Crystal & Symmetry & System & Functional & Mean of the two principal surface stresses (tension positive) [N/m] \\
\hline
BaCu2SnSe4(100) surface & Ama2, no. 40 & terminated by a half-occupied layer of Ba, with Se beneath & r2SCAN+rVV10 & 0.2 \\
rock salt YSe(100) surface & Fm-3m, no. 225 & YSe-terminated, with YSe beneath & r2SCAN & 2.5 \\